Calculated properties

Ta4AlGe (I422), neutral point defect Ta_Ge, 24-atom cell by r²SCAN → average outward breathing displacement of the defect's nearest neighbours 0.041 angstrom, maximum atomic displacement in the host lattice 0.054 angstrom
Sr3RhIn3Sn2 (P31m), neutral point defect V_In, 27-atom cell by r²SCAN → average outward breathing displacement of the defect's nearest neighbours 0.079 angstrom, maximum atomic displacement in the host lattice 0.273 angstrom
CaPt2In7 (I4/mmm), neutral point defect V_In (5-fold site), 30-atom cell by r²SCAN → average outward breathing displacement of the defect's nearest neighbours 0.076 angstrom, maximum atomic displacement in the host lattice 0.258 angstrom
GeSi5 (Cc), neutral point defect V_Si (site 1 of 5), 72-atom cell by r²SCAN (remark: doubtful: a label or description may not fit the structure that was computed) → average outward breathing displacement of the defect's nearest neighbours -0.589 angstrom, maximum atomic displacement in the host lattice 2.227 angstrom
SnClI (Pnma), neutral point defect V_Sn, 24-atom cell by r2SCAN+rVV10 → average outward breathing displacement of the defect's nearest neighbours 0.046 angstrom, maximum atomic displacement in the host lattice 1.007 angstrom
Bi3SbSTe5 (Cm), neutral point defect V_Te (site 5 of 5), 30-atom cell by rVV10 → average outward breathing displacement of the defect's nearest neighbours -0.141 angstrom, maximum atomic displacement in the host lattice 0.365 angstrom
In3GaAl2P6 (Pm), neutral Ga-on-Al antisite (site 1 of 2), 24-atom cell by r²SCAN → average outward breathing displacement of the defect's nearest neighbours 0.002 angstrom, maximum atomic displacement in the host lattice 0.005 angstrom
Sr5InGa5 (P-6m2), neutral point defect V_Sr (14-fold site), 33-atom cell by PBEsol → average outward breathing displacement of the defect's nearest neighbours -0.110 angstrom, maximum atomic displacement in the host lattice 0.610 angstrom